Calculated properties

crystal  system  functional  remark  result
dissociation of SiOC(CH3)(CHC(CH3)(O))* into acac* and Si* on Ru(10-15)  acac: acetylacetonate  r2SCAN+rVV10//rev-vdW-DF2  the same calculation in rev-vdW-DF2 missed its lab check  activation barrier from the adsorbed reactant 0.66 eV
the reaction CCHC(O)CHCC* → CCCHCO* + CHC* on Mo(110)  -  r2SCAN+rVV10//rev-vdW-DF2  the same calculation in rev-vdW-DF2 missed its lab check  activation barrier from the adsorbed reactant 1.11 eV
dissociation of adsorbed IrCl(CO)2 into adsorbed Ir(CO)2 and Cl on Ir(111)  -  optB88-vdW//rev-vdW-DF2  the same calculation in rev-vdW-DF2 missed its lab check  activation barrier from the adsorbed reactant 0.31 eV
surface reaction C6H6(ads) → cyclo[CCHCHCHCHCH](ads) + H(ads) on Rh(111)  -  optB88-vdW//rev-vdW-DF2  the same calculation in rev-vdW-DF2 missed its lab check  activation barrier from the adsorbed reactant 1.22 eV; energy of the transition state relative to the gas-phase reactant -0.99 eV
reaction Mo(cyclo[CCHCHCHCHCH])(C6H6)* → Mo(C6H6)* + cyclo[CCHCHCHCHCH]* on Mo/N-terminated β-Mo2N(001)  -  r2SCAN+rVV10//rev-vdW-DF2  the same calculation in rev-vdW-DF2 missed its lab check; a much lower path may exist  activation barrier from the adsorbed reactant 1.98 eV
SiH2Cl2(ads) → SiHCl2(ads) + H(ads) on C54-TiSi2(131) (Si/Ti termination, a < b < c)  -  r2SCAN+rVV10//rev-vdW-DF2  the same calculation in rev-vdW-DF2 missed its lab check; it probably has a faster way to split  activation barrier from the adsorbed reactant 0.00 eV; energy of the transition state relative to the gas-phase reactant -1.67 eV
the reaction Mo(CH3NCH2)(N(CH3)2)* → Mo(N(CH3)2)* + CH3NCH2* on Si-terminated hexagonal MoSi2(10-11)  -  optB88-vdW//rev-vdW-DF2  the same calculation in rev-vdW-DF2 missed its lab check; only an estimate, as no saddle converged  activation barrier from the adsorbed reactant 0.14 eV
the reaction CH3CHNCH3* → CH3CNCH3* + H* on Al/Ir-terminated IrAl(110)  -  optB88-vdW//rev-vdW-DF2  the same calculation in rev-vdW-DF2 missed its lab check  activation barrier from the adsorbed reactant 0.60 eV; energy of the transition state relative to the gas-phase reactant -0.84 eV